Computed values

With r2SCAN+rVV10 with HSE06 band edges, we obtain for interstitial Cd (Cd_i) in orthorhombic MgCd3Te4 [Amm2, orthorhombic] (remark: further charges may be stable) a unpaired electrons (charge +2) of 0.00, a unpaired electrons (charge +1) of 1 and a unpaired electrons (charge 0) of 0.00.

Calculations on F replacing O (F_O) in zircon-type lutetium orthovanadate [I41/amd, tetragonal] with r2SCAN with HSE06 band edges (remark: further charges may be stable) yield a unpaired electrons (charge +1) of 0.00 and a unpaired electrons (charge 0) of 1.

With r2SCAN with HSE06 band edges, we obtain for Li vacancy in Li8Ta2O9 [P-1] (site 2i at 0.45 0.12 0.26) a unpaired electrons (charge +2) of 1, a unpaired electrons (charge +1) of 0.00, a unpaired electrons (charge 0) of 1 and a unpaired electrons (charge -1) of 0.00.

Calculations on F replacing O (FO) in delta-BiBO (Wyck. 4a, frac. coords. 0.21 0.31 0.54) with r2SCAN with HSE06 band edges (remark: further charges may be stable) yield a unpaired electrons (charge +1) of 0.00 and a unpaired electrons (charge 0) of 1.

Calculations on N replacing O (NO) in monoclinic silver zinc phosphate [P21, monoclinic] (Wyck. 2a, frac. coords. 0.23 0.17 0.68) with r2SCAN with HSE06 band edges (remark: further charges may be stable) yield a unpaired electrons (charge 0) of 1 and a unpaired electrons (charge -1) of 0.00.

With r2SCAN with HSE06 band edges, we obtain for Mn replacing Ge (MnGe) in rutile germanium oxide a unpaired electrons (charge 0) of 3 and a unpaired electrons (charge -1) of 4.

Calculations on Mn replacing In (MnIn) in monoclinic AgInSeS [Cc, monoclinic] with r2SCAN+rVV10 with HSE06 band edges (remark: further charges may be stable) yield a unpaired electrons (charge 0) of 4 and a unpaired electrons (charge -1) of 5.

With r2SCAN with HSE06 band edges, we obtain for O vacancy in HfNb3O6 [R-3] (site 18f at 0.02 0.2 0.67) (remark: further charges may be stable) a unpaired electrons (charge 0) of 0.00, a unpaired electrons (charge -1) of 1 and a unpaired electrons (charge -2) of 0.00.

Calculations on F replacing S (FS) in monoclinic Mg3Se2S [Cc, monoclinic] with r2SCAN+rVV10 with HSE06 band edges yield a unpaired electrons (charge +1) of 0.00, a unpaired electrons (charge 0) of 1 and a unpaired electrons (charge -1) of 0.00.

With r2SCAN+rVV10 with HSE06 band edges, we obtain for F on Se's site in Tl3VSe4 [I-43m] a unpaired electrons (charge +1) of 0.00, a unpaired electrons (charge 0) of 1 and a unpaired electrons (charge -1) of 2.

Calculations on vanadium replacing Ga in orthorhombic Y3GaS6 [Cmc21, orthorhombic] with r2SCAN with HSE06 band edges yield a unpaired electrons (charge +2) of 0.00, a unpaired electrons (charge +1) of 1, a unpaired electrons (charge 0) of 2 and a unpaired electrons (charge -1) of 3.

With r2SCAN+rVV10 with HSE06 band edges, we obtain for Ni replacing Al (NiAl) in monoclinic Sr2AlGeP [P21/m, monoclinic] a unpaired electrons (charge +1) of 0.00, a unpaired electrons (charge 0) of 1 and a unpaired electrons (charge -1) of 2.

With r2SCAN+rVV10 with HSE06 band edges, we obtain for a Zn-site vacancy (VZn) in orthorhombic MgZnSe2 [Pmc21, orthorhombic] a unpaired electrons (charge +2) of 0.00, a unpaired electrons (charge -1) of 1 and a unpaired electrons (charge -2) of 0.00.

With r2SCAN with HSE06 band edges, we obtain for C on P's site in MgBeSn2P4 [I-4] (remark: further charges may be stable) a unpaired electrons (charge 0) of 1 and a unpaired electrons (charge -1) of 0.00.

With r2SCAN with HSE06 band edges, we obtain for W replacing Sb (WSb) in wurtzite-derived Mg2SbN3 (remark: further charges may be stable) a unpaired electrons (charge +1) of 0.00 and a unpaired electrons (charge 0) of 1.

Calculations on V on Ga's site in GaAlF6 [R-3] with r2SCAN with HSE06 band edges yield a unpaired electrons (charge +2) of 0.00, a unpaired electrons (charge +1) of 1, a unpaired electrons (charge 0) of 2 and a unpaired electrons (charge -1) of 3.